1. GaLaPt (Pnma), (001) slab, La-terminated, with Pt beneath: r2SCAN surface energy γ 1.35 J m⁻²
2. Bi$_{0.25}$Eu$_{0.75}$VO$_{4}$ (I4$_{1}$/amd), randomly mixed alloy: r2SCAN mean separation between nearest-neighbor bismuth and oxygen atoms 2.44 Å, mean separation between nearest-neighbor europium and oxygen atoms 2.42 Å
3. YWN3 (P21/m), N on W's site, in equilibrium with the phases into which the crystal would decompose: r2SCAN with HSE06 band edges formation energy at the VBM for charge state +3 5.54 eV, formation energy at the VBM for charge state +2 6.72 eV, formation energy at the VBM for charge state +1 7.63 eV, formation energy at the VBM for charge state 0 8.58 eV, formation energy at the VBM for charge state -1 9.47 eV
4. BaMn2Bi2 (I4/mmm), (101) surface, ending in half a plane of Ba over Mn: r2SCAN+rVV10 direction-averaged surface stress (tensile positive) -0.2 N/m
5. gallium vanadate (C2/m), magnesium substitutional on gallium (Mg$_\text{Ga}$): DD-RSH-CAM (+1/0) donor level above the valence band 1.46 eV, (+1/0) donor level below the conduction band 3.37 eV, (0/-1) acceptor level above the valence band 1.77 eV, (0/-1) acceptor level below the conduction band 3.06 eV
6. Ba$_{2}$OSnSr (Imma), (011) slab, Sn-terminated, with 2 Ba beneath: r2SCAN+rVV10 work function φ 2.98 eV
7. Al8Fe4Er (I4/mmm), (110) facet, outermost layer half a layer of Fe, subsurface 2 Al: r2SCAN out-of-plane displacement of outer iron atoms (positive away from the slab centre) -0.15 Å
8. Cd0.857Ge0.143Te (F-43m), random alloy: HSE06 calculated energy gap 1.45 eV
9. ScGa7N8 (Cm), Zr on Sc's site, in the growth that favours it most: r2SCAN with HSE06 band edges formation energy at the VBM for charge state +1 -1.87 eV, formation energy at the VBM for charge state 0 1.49 eV
10. α-alumina (R$\bar{3}$c), pair made of an oxygen interstitial and a lanthanum substitutional on aluminum (O$_\text{i}$–La$_\text{Al}$): HSE06 (remark: the host may rearrange around O_i(+2)) E$_{bind}$ for p-type limit, E$_{F}$ = E$_{v}$ (positive if bound) 0.11 eV
11. Cu$_{0.875}$Ag$_{0.125}$AlTe$_{2}$ (I$\bar{4}$2d), randomly mixed alloy: r2SCAN+rVV10 ΔH$_{mix}$ 3.1 meV per atom, enthalpic interaction parameter 0.112 eV per shared site, volumetric mass density 5.32 g cm⁻³, relative volume deviation from Vegard's law 0.0 %
12. Hf$_{2}$S$_{6}$Ti (C2/m), niobium substitutional on hafnium (Nb$_\text{Hf}$), growth conditions giving the lowest defect formation energy: r2SCAN+rVV10 with HSE06 band edges defect formation energy E^f for a mid-gap Fermi level 0.34 eV
13. Zr4NbC5 (I4/mmm), (101) surface, ending in C over Nb: r2SCAN work function φ 4.64 eV
14. AuK$_{5}$P$_{2}$ (P6$_{3}$/mmc), (0001) slab, K-terminated, with P beneath, from the bulk band edges: r2SCAN+rVV10 ionization potential (IP) 1.85 eV
15. O$_{3}$RhSr$_{2}$ (Immm), (101) slab, Sr-terminated, with O beneath: r2SCAN site-projected magnetic moment of the outermost Rh atoms 0.46 μ_B
16. BaGaF5 (P212121), F vacancy, site 4a at 0.12 0.65 0.17: r2SCAN with HSE06 band edges (remark: further charges may be stable) zero-phonon line for hole capture in charge state -1 6.44 eV, Franck-Condon shift d$_{FC}$ for capture of a hole by a center of charge -1 2.38 eV, mean phonon energy ħω for hole capture at q = -1 41 meV, lower-bound Huang-Rhys factor for capture of a hole by the defect with charge -1 58.5, classical NMP hole-capture barrier (initial charge state -1) 1.73 eV, peak photon energy emitted if hole capture by the -1 charge state is radiative 4.06 eV